Calculated properties

Fe2(SO4)3 in P21/c; r2SCAN+U; hole mass (at 12° from the normal to the bc plane): 11 m_e; hole mass (along b): 12 m_e; hole mass (at 12° from c): 24 m_e
Rb4US5 in I4; r2SCAN+rVV10; hole mass (in the ab plane): 8.0 m_e; hole mass (along c): 11 m_e
Mo2NCl8 in P2/c; r2SCAN+U+rVV10; hole mass (at 19° from a): 10 m_e; hole mass (at 19° from the normal to the ab plane): 28 m_e; hole mass (along b): 47 m_e
C$_{10}$H$_{14}$ClNO$_3$ in P2$_1$, no. 4; r2SCAN+rVV10; hole mass (along b): 3.7 m_e; hole mass (along a): 40 m_e